First-principles data

Q: What does RPBE//rev-vdW-DF2 give for the reaction Mo(C6H6)2* → Mo(cyclo[CCHCHCHCHCH])(C6H6)* + H* on Mo(321) precovered with 10.8 O per nm² (1.67 nm² cell) (remark: the clean surface was searched harder than the layer; it binds differently on the clean surface)?
A: The transition-state energy relative to that on the clean surface, both referenced to the gas phase is 2.78 eV.